DFT results

According to HSE06 ΔSCF on r2SCAN+rVV10 geometries, a C atom (in C7H9Ru; bonded to 3 H and C) of the adsorbed product of the step O-H* + Ru(EtCp)2 → O-Ru(EtCp)* + EtCpH on hydroxylated α-Al2O3(0001) termination with 15.3 μ-OH/nm² (coverage 0.73 per nm²) (remark: its lab check passed, but had no case like this; the product may have lower forms) has a BE(C 1s) relative to E_vac of the surface prior to adsorption (single-line experimental calibration) of 289.31 eV. At the r2SCAN ΔSCF on r2SCAN+rVV10 geometries level, a C atom (in C11H20O2; bonded to 4 C; one of 2 alike) of reacted 2,2,6,6-tetramethyl-3,5-heptanedione (enol) (turned into C12H23O2 (with CH3 from the slab, on Si)) on amorphous SiO2 with 4.1 Si-CH3 per nm² (coverage 0.34 per nm²) (remark: its lab check passed, but had no case like this; one small patch, and a learned potential made the glass; other products may be lower) shows a BE(C 1s) relative to E_vac of the surface prior to adsorption (single-line experimental calibration) of 289.74 eV. According to r2SCAN ΔSCF on r2SCAN+rVV10 geometries, a C atom (in C5H5; bonded to H and 2 C, and to Cu of the surface; one of 4 alike) of reacted MgCp2 (split into C5H5Mg (on Cu) and C5H5 (on Cu)) on pristine copper (111) substrate (coverage 1.14 per nm²) (remark: its lab check passed, but had no case like this; other products may be lower) has a C 1s core-level binding energy relative to E_F (calibrated against one experimental peak) of 284.07 eV. At the PBEsol ΔSCF on r2SCAN+rVV10 geometries level, a C atom (bonded to 3 H and C; one of 2 alike) of intact adsorbed acetone on pristine rhodium (111) substrate (coverage 1.01 per nm²) shows a C 1s core-level binding energy relative to E_F (calibrated against one experimental peak) of 283.89 eV. According to PBEsol ΔSCF on r2SCAN+rVV10 geometries, a C atom (bonded to 3 H and C; one of 3 alike) of gaseous tris(methylcyclopentadienyl)yttrium (Y(MeCp)3) (isolated molecule) (remark: its lab check passed, but lacked some of these elements) has a C 1s binding energy (referenced to the vacuum level, calibrated to one measured line) of 290.56 eV and a XPS chemical shift of C 1s vs. C bonded to 4 H in CH4(g) of -0.28 eV. At the r2SCAN ΔSCF on r2SCAN+rVV10 geometries level, a C atom (bonded to 3 H and O; one of 4 alike) of intact adsorbed Hf(OMe)4 on bare Mo(110) (coverage 0.89 per nm²) (remark: its lab check passed, but had no case like this) shows a C 1s core-level binding energy relative to E_F (calibrated against one experimental peak) of 286.11 eV. According to RPBE ΔSCF on r2SCAN+rVV10 geometries, a C atom (bonded to H and 2 C, and to Co of the surface; one of 3 alike) of intact adsorbed benzene on pristine cobalt (0001) substrate (coverage 1.19 per nm²) (remark: its lab check passed, but had no case like this) has a C 1s core-level binding energy relative to E_F (calibrated against one experimental peak) of 284.25 eV. At the PBEsol ΔSCF on r2SCAN+rVV10 geometries level, a C atom (in C4H8O; bonded to H, O and C, and to N of the surface) of reacted butanal (inserted into a surface Si-N bond) on amorphous Si3N4 with 4.3 NH2 and 4.3 NH per nm² (coverage 0.86 per nm²) (remark: its lab check passed, but had no case like this; one small patch, and a learned potential made the glass; the surface is metastable, as it has a lower form; other products may be lower) shows a BE(C 1s) relative to E_vac of the surface prior to adsorption (single-line experimental calibration) of 290.92 eV. At the PBEsol ΔSCF on r2SCAN+rVV10 geometries level, a C atom (in C2H6Si; bonded to 3 H and Si; C-Si 1.88 Å) of the adsorbed product of the step O-H* + O-SiMe2(NMe2)* → (O)2SiMe2* + HNMe2 (earlier: SiMe2(NMe2)2 binds at O-H and loses NMe2 as HNMe2) on amorphous InGaZnO4 with 6.9 OH groups/nm² (coverage 0.86 per nm²) (remark: its lab check passed, but had no case like this; one small patch, and a learned potential made the glass; the surface is metastable, as it has a lower form; the product may have lower forms) shows a BE(C 1s) relative to E_vac of the surface prior to adsorption (single-line experimental calibration) of 288.74 eV. According to RPBE ΔSCF on r2SCAN+rVV10 geometries, a C atom (bonded to 2 H and 2 C; 2.9 Å above the adsorbate-free surface's top heavy atom) of intact adsorbed butanal on bare TiN(100) (coverage 0.86 per nm²) (remark: its lab check passed, but had no case like this; the hole is probably overscreened in this small cell) has a C 1s core-level binding energy relative to E_F (calibrated against one experimental peak) of 285.52 eV. At the PBEsol ΔSCF on r2SCAN+rVV10 geometries level, a C atom (bonded to 3 H and Si; C-Si 1.89 Å) of intact adsorbed SiMe3(NEt2) on Ru(0001), with a quarter layer of O in hcp hollows (2×2) (coverage 0.99 per nm²) (remark: its lab check passed, but had no case like this) shows a C 1s core-level binding energy relative to E_F (calibrated against one experimental peak) of 283.61 eV. At the RPBE ΔSCF on r2SCAN+rVV10 geometries level, a C atom (in C6H5CoO; bonded to O and Co, and to 3 W of the surface) of the adsorbed product of the step CoCp(CO)2 → Co(C5H5)(CO)* + CO* on pristine tungsten (110) substrate (coverage 0.88 per nm²) (remark: its lab check passed, but had no case like this; the product may have lower forms) shows a C 1s core-level binding energy relative to E_F (calibrated against one experimental peak) of 284.52 eV.